First-principles data

Within r²SCAN+U, Mn2RhO6 (C2/m) (element: H) is found to have a capacity on filling it with H of 87 mAh/g and a largest strain on filling it with H of 2.0 %.
MnV2O7 (C2) (element: H) was studied in r²SCAN+U, where its capacity on filling it with H equals 99 mAh/g and its largest strain on filling it with H equals 9.4 %.